Task: estimate the DFT (r2SCAN) result for CoTa$_4$Ge (P4/mcc).
Answer: reflectivity at 450 nm 52 %, reflectivity at 550 nm 53 %, reflectivity at 633 nm 53 % and reflectivity at 650 nm 53 %